First-principles data

compound  theory  remark  ΔE_rxn (species adsorbed separately) [eV]
surface reaction CH2C(O)CHC(CH2)O* + O* ⟶ CH2C(O)CHC(CH)O* + OH* on the Mo(111) slab  r2SCAN+rVV10//rev-vdW-DF2  not checked against measurements  0.64
the reaction CH3NC(CH3)NC* + O* → CH2NC(CH3)NC* + OH* on Ru(10-15)  RPBE//rev-vdW-DF2  not checked against measurements  0.20